DFT results

V3Al3As8 [#146] by LAK => total magnetic moment per atom 0.57 μ_B/atom
Eu3Co3Sb4 [I-43d] by PBE+U => total magnetic moment per atom 2.40 μ_B/atom